orthorhombic ordered Sn0.5Ge0.5S [Pmc21, no. 26] by r²SCAN+rVV10 -> electron mass (along c) 0.33 m_e, electron mass (along b) 0.35 m_e, electron mass (along a) 0.63 m_e
monoclinic BaAgBiSe3 [P21/m, no. 11] by r²SCAN+rVV10 -> electron mass (along b) 0.15 m_e, electron mass (at 3° from a) 0.45 m_e, electron mass (at 3° from the normal to the ab plane) 11 m_e